Computed values

PBEsol+DMFT at 600 K, paramagnetic gives orthorhombic Ca3Co2O7 [Cmc21] a largest instantaneous local moment along one axis by DMFT of 1.63 μB, a paramagnet's largest lasting local moment along one axis by DMFT of 1.04 μB and a gap of the paramagnet by DMFT of 0.0 eV.

r2SCANh predicts that cubic ZrPdSn [F-43m] has a calculated band gap of 0.89 eV.

DFT-r2SCAN predicts that orthorhombic ZnAl2Se2S2 [Imma] has a density of 4.15 g/cm³, an energy above competing phases of 37 meV/atom and a cohesive energy of 3.86 eV/atom.

DFT-r2SCAN predicts that hexagonal Ca2ZnSn3(11-21) surface [P63/mmc] has a surface energy of 0.79 J/m².

DFT-r2SCAN gives monoclinic LaTi2Pd2(1 0 0) surface [C2/m] a surface energy of 1.28 J/m².

DFT-r2SCAN gives cubic BaInO3 [Pm-3m] a largest atomic moment of 0.33 μB, a magnetisation of 0.15 T, a size of the spin polarisation at Fermi level of 100 % and a lead of parallel spins over the best other order of 20 meV per magnetic atom.

DFT-r2SCAN predicts that monoclinic TiV5(3 1 0) surface [C2/m] has a surface energy of 2.34 J/m².

DFT-r2SCAN gives TlSe-type In0.5Ga0.5Te a magnetic moment of 0.00 μB per atom.

DFT-r2SCAN predicts that monoclinic Hf5ZrN5 [C2/m] has a shear modulus of 142 GPa and a Young's modulus of 358 GPa.

DFT-r2SCAN gives tetragonal CoAl5 [I4/mcm] a tensile strain at the peak stress of 12 % and an ideal tensile strength along c of 11.91 GPa.

self-consistent phonons (a learned potential corrected by r2SCAN, on DFT's structure as the potential relaxed it when warm) gives rhombohedral BaSr2(PO4)2 [R-3m] (temperature: 300) a lowest static frequency in the superlattice at 300 K by SCPH in a potential corrected to r2SCAN of 61 cm⁻¹, a static frequency of the softest mode that doubles the cell at 300 K by SCPH in a potential corrected to r2SCAN of 61 cm⁻¹, a static frequency of the lowest optical mode at Γ at 300 K by SCPH in a potential corrected to r2SCAN of 83 cm⁻¹, an anharmonicity σ, with zero-point motion, at 300 K by SCPH in a potential corrected to r2SCAN of 0.20, a volume at 300 K by SCPH in a potential corrected to r2SCAN of 13.59 Å³ per atom and a vibrational free energy at 300 K by SCPH in a potential corrected to r2SCAN of 47.5 meV per atom.

r2SCAN+rVV10 predicts that Ag2HgGeSe4 [P1] has a magnetic moment of 0.00 μB per atom.

DFT-r2SCAN gives triclinic LaIrO5(1 1 0) surface [P-1] a surface energy of 0.20 J/m².

r2SCAN, quasi-harmonic to first order gives elpasolite Rb2NaGaF6 a mean linear thermal expansion at 300 K by r2SCAN of 27.3 10⁻⁶/K, a mean Grüneisen parameter at 300 K by r2SCAN of 1.53 and a thermal pressure coefficient at 300 K by r2SCAN of 3.78 MPa/K.

DD-RSH-CAM with spin-orbit coupling gives cubic Ca3SbP [Pm-3m] a calculated excess of the least direct gap over the band gap by DD-RSH-CAM of 0.00 eV.

DFT-r2SCAN gives triclinic MnGa2(1 2 1) surface [P-1] a surface energy of 0.90 J/m².